trigonal Ga6TeSe2S3 (P3m1, no. 156), Zn dopant on a Ga site (site 3 of 6), 1 in every 18 substituted
functional: DFT (LDA)
remark: doubtful: it includes the strain energy of another functional's geometry
substitution energy: 0.49 eV

hP16-WB3 (P63/mmc, no. 194), N dopant on a B site, 1 in every 36 substituted
functional: DFT-PBEsol
density of states within about 0.4 eV of the Fermi energy: 0.170 states/eV per atom

LaMnGe (P4/nmm), neutral Mn-on-La antisite, 24-atom cell
functional: DFT-PBEsol
average outward breathing displacement of the defect's nearest neighbours: -0.083 Å
largest displacement of a host atom: 0.282 Å

orthorhombic TiNiGeSi (Pmn21, no. 31), (100) facet, film thickness 3.8 Å
functional: vdW-DF-cx
remark: doubtful: it includes the strain energy of another functional's geometry
specific surface energy: 1.61 J m⁻²